The (101) face of titanium tantalum silicide (TiTa₃Si₂) (P2₁/m) was studied in DFT (r2SCAN), where its work function equals 4.2 eV. Cs₂SnGeBr₆(112̄0) surface (R3) was studied in r2SCAN+rVV10, where its γ_surf equals 0.2 J m⁻².